Calculated properties

Q: What does r2SCAN+U give for InPuSnCl$_6$ [P4$_2$nm]?
A: The mean Bader charge (In) is 0.83 e, the mean Bader charge (Pu) is 2.07 e, the mean Bader charge (Sn) is 1.39 e and the mean Bader charge (Cl) is -0.72 e.

Task: estimate the DFT (r2SCAN) result for Sc$_3$Ru$_2$Cd [P4/mmm].
Answer: mean Bader charge (Sc) 1.47 e, mean Bader charge (Ru) -1.75 e and mean Bader charge (Cd) -0.92 e

Q: What does r2SCAN+rVV10 give for C$_{19}$H$_{13}$N$_5$O$_2$ [Cc]?
A: The mean Bader charge (C) is 0.33 e, the mean Bader charge (H) is 0.13 e, the mean Bader charge (O) is -1.23 e and the mean Bader charge (N) is -1.09 e.

Task: estimate the DFT (r2SCAN) result for HfTiO$_4$ [I4$_1$/a].
Answer: mean Bader charge (Hf) 2.77 e, mean Bader charge (Ti) 2.31 e and mean Bader charge (O) -1.27 e

Q: What does r2SCAN+rVV10 give for RbTbCdTe$_3$ [Cmcm]?
A: The mean Bader charge (Rb) is 0.80 e, the mean Bader charge (Tb) is 1.79 e, the mean Bader charge (Cd) is 0.47 e and the mean Bader charge (Te) is -1.02 e.

Task: estimate the r2SCAN+rVV10 result for Sr$_3$YbI$_8$ [Cm].
Answer: mean Bader charge (Sr) 1.56 e, mean Bader charge (Yb) 1.50 e and mean Bader charge (I) -0.77 e

Task: estimate the DFT (r2SCAN) result for Sc$_3$AsTe$_2$ [C2/m].
Answer: mean Bader charge (Sc) 1.58 e, mean Bader charge (As) -1.97 e and mean Bader charge (Te) -1.38 e

Q: What does r2SCAN+rVV10 give for Cs$_3$MoS$_4$ [Pnma]?
A: The mean Bader charge (Cs) is 0.81 e, the mean Bader charge (Mo) is 1.52 e and the mean Bader charge (S) is -0.99 e.

Task: estimate the DFT (r2SCAN) result for Ta$_2$TeO$_8$ [C2/m].
Answer: mean Bader charge (Ta) 2.99 e, mean Bader charge (Te) 3.65 e and mean Bader charge (O) -1.20 e

Q: What does DFT (r2SCAN) give for La$_2$Hf$_2$O$_5$S$_2$ [I4/mmm]?
A: The mean Bader charge (La) is 2.03 e, the mean Bader charge (Hf) is 2.68 e, the mean Bader charge (O) is -1.36 e and the mean Bader charge (S) is -1.30 e.

Q: What does DFT (r2SCAN) give for NiPdCu$_3$ [P-1]?
A: The mean Bader charge (Ni) is 0.02 e, the mean Bader charge (Pd) is -0.35 e and the mean Bader charge (Cu) is 0.11 e.

Task: estimate the DFT (r2SCAN) result for CaBiRhO6 [P-31c].
Answer: mean Bader charge (Ca) 1.67 e, mean Bader charge (Bi) 2.51 e, mean Bader charge (Rh) 1.87 e and mean Bader charge (O) -1.01 e

Task: estimate the DFT (r2SCAN) result for TaFe$_3$B$_2$ [P6/mmm].
Answer: mean Bader charge (Ta) 1.46 e, mean Bader charge (Fe) 0.02 e and mean Bader charge (B) -0.76 e

Task: estimate the r2SCAN+U+rVV10 result for K$_2$MnI$_4$ [P2$_1$/m].
Answer: mean Bader charge (K) 0.85 e, mean Bader charge (Mn) 1.15 e and mean Bader charge (I) -0.71 e

Q: What does r2SCAN+rVV10 give for Sr$_2$OBrCl [C2/m]?
A: The mean Bader charge (Sr) is 1.57 e, the mean Bader charge (O) is -1.48 e, the mean Bader charge (Br) is -0.83 e and the mean Bader charge (Cl) is -0.83 e.

Q: What does DFT (r2SCAN) give for La$_2$RuGe [P2$_1$/m]?
A: The mean Bader charge (La) is 1.20 e, the mean Bader charge (Ru) is -1.36 e and the mean Bader charge (Ge) is -1.05 e.

Task: estimate the r2SCAN+U result for BaCrSbO$_6$ [P312].
Answer: mean Bader charge (Ba) 1.72 e, mean Bader charge (Cr) 2.20 e, mean Bader charge (Sb) 3.03 e and mean Bader charge (O) -1.16 e

Q: What does DFT (r2SCAN) give for Fe2Pt9Ga [P4/mmm]?
A: The mean Bader charge (Fe) is 1.06 e, the mean Bader charge (Pt) is -0.35 e and the mean Bader charge (Ga) is 0.98 e.

Task: estimate the DFT (r2SCAN) result for TiTaCAs [P6$_3$mc].
Answer: mean Bader charge (Ti) 1.58 e, mean Bader charge (Ta) 1.64 e, mean Bader charge (C) -2.01 e and mean Bader charge (As) -1.21 e

Q: What does r2SCAN+rVV10 give for Ag2 S4 Sb1 Sn1 [Pmn2₁]?
A: The mean Bader charge (Ag) is 0.49 e, the mean Bader charge (Sn) is 1.23 e, the mean Bader charge (Sb) is 1.23 e and the mean Bader charge (S) is -0.86 e.

Task: estimate the r2SCAN+U result for Ca$_2$Fe$_7$O$_{11}$ [C2/m].
Answer: mean Bader charge (Ca) 1.58 e, mean Bader charge (Fe) 1.68 e and mean Bader charge (O) -1.36 e

Task: estimate the DFT (r2SCAN) result for SrScIn$_2$ [P4/mmm].
Answer: mean Bader charge (Sr) 1.20 e, mean Bader charge (Sc) 1.27 e and mean Bader charge (In) -1.24 e

Q: What does DFT (r2SCAN) give for Zr$_2$IrSi$_2$ [Immm]?
A: The mean Bader charge (Zr) is 1.52 e, the mean Bader charge (Ir) is -2.19 e and the mean Bader charge (Si) is -0.43 e.

Q: What does DFT (r2SCAN) give for CaNi$_4$Ge$_6$ [I-42m]?
A: The mean Bader charge (Ca) is 1.38 e, the mean Bader charge (Ni) is -0.24 e and the mean Bader charge (Ge) is -0.07 e.